Calculated properties

1. underdense amorphous InGaZnO4 of density 5.53 g/cm³, Zn atom (bonded to 4 O; 3.52 Å from the defect) at an O vacancy (charge +2; the missing O was bonded to 3 In and 1 Zn; nearest metals In at 2.2 Å, In at 2.4 Å, In at 2.8 Å, In at 3.3 Å and Zn at 3.5 Å): LAK on r²SCAN geometries (remark: such values missed their lab check; a learned potential made the glass; includes a lasting rearrangement of the glass; the sign means little, as η is near 1) quadrupole coupling C_Q of ⁶⁷Zn -21.3 MHz